Computed values

1. bixbyite indium sesquioxide, Mg_In–Zr_In pair, charge +1, spin 1/2, on the In site with 6 O at a mean 2.18 Å and the In site with 6 O at a mean 2.19 Å, about C1 symmetry, nucleus: In with 6 O at 2.13 to 2.19 Å, 2.19 Å from the atom with the most spin: PBEsol on HSE06 geometries indium-115 quadrupole coupling constant eQV_zz/h -84.2 MHz, Voronoi spin population of the atom -0.006 electrons